DFT results

According to PBEsol ΔSCF on r2SCAN+rVV10 geometries, an F atom (bonded to Al) of intact adsorbed AlF3 on α-cristobalite SiO2(101) surface with 4.9 single silanol groups per nm² (coverage 0.61 per nm²) (remark: its lab check passed, but had no case like this) has a core-level F 1s binding energy (from the vacuum level of the adsorbate-free surface, calibrated to one measured line) of 691.10 eV.
At the PBEsol ΔSCF on r2SCAN+rVV10 geometries level, an F atom (bonded to W; one of 4 alike) of intact adsorbed WF6 on Mo(110), with half a layer of O in threefold hollows (2×1) (coverage 0.89 per nm²) (remark: its lab check passed, but had no case like this) shows a core-level F 1s binding energy (from the Fermi level, calibrated to one measured line) of 684.37 eV.
According to HSE06 ΔSCF on r2SCAN+rVV10 geometries, an F atom (bonded to Al of the surface) of reacted XeF2 (split into Xe (with no bond to the surface) and 2 × F (on Al)) on a-Al2O3 with F coverage of 7.2 nm⁻² (coverage 0.90 per nm²) (remark: its lab check passed, but had no case like this; one small patch, and a learned potential made the glass; the surface is metastable, as it has a lower form; other products may be lower) has a core-level F 1s binding energy (from the vacuum level of the adsorbate-free surface, calibrated to one measured line) of 690.64 eV.